Calculated properties

We ran PBEsol ΔSCF on r²SCAN+rVV10 geometries on a surface Hf atom (bonded to 6 O, and to Ru of the adsorbate; 1.9 Å below the adsorbate-free surface's top heavy atom) beside the adsorbed product of the step O-H* + Ru(EtCp)2 → O-Ru(EtCp)* + EtCpH on hydroxylated (-111) face of monoclinic-phase HfO2 bearing 2.3 terminal and 2.3 bridging OH groups per square nanometer (θ = 0.76 nm⁻²) (remark: its lab check passed, but had no case like this; its calibration, in a metal, may not carry over; the product may have lower forms; less sure for a transition metal in a compound) and found that its E_B(Hf 4f7/2) (adsorbate-free surface E_vac = 0, calibrated to one experimental line) is 20.65 eV.